CH₃OH* dissociation into CH₃* and OH* on the Al/Rh-terminated RhAl(110) surface / r2SCAN+rVV10//rev-vdW-DF2 (remark: not checked against measurements) / reaction energy (each species adsorbed separately) -0.82 eV
the reaction Ir(PF3)4* → Ir(PF3)3* + PF3* on Al/Ir-terminated IrAl(110) / rev-vdW-DF2 (remark: this method puts whole depositions too far uphill) / reaction energy (each species adsorbed separately) -2.21 eV
CH₂CHCH* + O* → CH₂CHC* + OH* step on the (111) surface of Rh / optB88-vdW//rev-vdW-DF2 (remark: not checked against measurements) / reaction energy (each species adsorbed separately) 0.11 eV
reaction Ir(hfac)(CO)2* → Ir(CF3C(O)CC(CF3)O)(CO)2* + H* on Ir(111), hfac: hexafluoroacetylacetonate / RPBE//rev-vdW-DF2 (remark: this method puts whole depositions too far uphill) / reaction energy (each species adsorbed separately) -0.15 eV